DFT results

C_Si close to the SiO2–Si3N4 interface, 1.8 Å from interface 2 in a-SiO2, coordinated by 1 N and 3 O; HSE06 (remark: one site in one model); total spin moment in charge state 0 0.00 μB; length of the shortest bond formed by the C atom, with O, charge state 0 1.158 Å; IAO charge on the carbon atom (q = 0) 0.62 e
Ti5Si3 (P63/mcm, No. 193), substitutional calcium impurity at the silicon site; PBEsol on r2SCAN geometries (remark: not checked against measurements); dissolution energy of Ca with elemental bulk Ca and Si as reference states 6.06 eV
clean Pt(111), surface Pt atom (bonded to 9 Pt, and to Cl of the adsorbate; level with the adsorbate-free surface's top heavy atom; one of 3 alike) beside the adsorbed product of the step TiCl4 → TiCl3* + Cl*, θ = 0.94 nm⁻²; RPBE ΔSCF on r2SCAN+rVV10 geometries (remark: its lab check passed, but had no case like this; the program warned about the relaxation's electronic state; the product may have lower forms); BE(Pt 4f7/2) relative to the Fermi edge with single-line experimental calibration 70.91 eV; Pt 4f7/2 relative binding energy (substrate line set to zero) -0.15 eV
zincite (ZnO), sodium–nitrogen complex (Na_Zn–N_O), charge -1, spin 1/2, about C3v symmetry, nucleus: O with 4 Zn at 1.96 to 2.01 Å, 3.01 Å from the atom with the most spin, mean of 3 alike; r2SCAN on HSE06 geometries; ¹⁷O NQCC 0.43 MHz; Voronoi spin population of the atom 0.026 electrons
amorphous InGaZnO_x (In/Ga/Zn molar ratio 5/1/6), O atom (neighbours Zn at 1.96 Å (which has 4 O), Zn at 1.98 Å (4 O), Zn at 2.03 Å (5 O), In at 2.14 Å (5 O)), sample 7, generated by quenching, no defect introduced, smeared by 1 eV, energy axis anchored to the peak position measured for ZnO; r2SCAN with half a core hole (remark: not checked against measurements; a learned potential made the glass); oxygen K-edge photoabsorption cross section at peak 1 of 2 1.43 Mb; O K-edge absorption cross section at the 2nd of 2 peaks 0.63 Mb
Al (Fm-3m, No. 225), randomly distributed substitutional Ga on Al sites, c = 25.0/100 per lattice site; PBEsol (remark: a cell changed shape, which a film might not allow); crystal density 3.78 g/cm3; volume change relative to the perfect crystal with the same number of lattice sites (uncertainty at least 0.5 percentage points) 2.1 %
6-cation-layer free-standing (100) slab of α-PbO2-structured TiO2 (Pbcn), reference cell for hkl: 4.5 × 5.5 × 4.9 Å, adsorbate loading per face: 3 H2O per 27 Å²; r2SCAN on r2SCAN+rVV10 geometries (remark: the same calculation in r2SCAN+rVV10 missed its lab check); surface formation energy (mean of both faces, relative to the crystal and free H2O at 0 K) -0.39 J/m2; integral adsorption energy per H2O, starting from the uncovered film (negative for exothermic uptake) -1.042 eV
C2H2/C54-TiSi2(131) (Si/Ti-terminated, axis convention a < b < c); rev-vdW-DF2; vibrational zero-point energy change accompanying adsorption 0.11 eV; net atoms-in-molecules (AIM) charge of the adsorbate -1.61 e; Δφ on adsorption at 1.11 nm² per adsorbate -0.17 eV; harmonic ν_max of the adsorbate 3010 1/cm